Calculations on a surface Mo atom (bonded to O and 10 Mo, and to O of the adsorbate; 1.1 Å below the adsorbate-free surface's top heavy atom) beside intact adsorbed H2O on Mo(110)-(2×1) with 0.5 ML of O in threefold hollow sites (coverage = 0.89/nm2) with r2SCAN+rVV10 yield an interatomic distance between bonded Mo and O atoms of 2.11 Å, a d_min(Mo–Mo) of 2.60 Å, a largest bond length d(Mo–Mo) of 3.23 Å and a Mo–O(ads) bond length of 2.32 Å.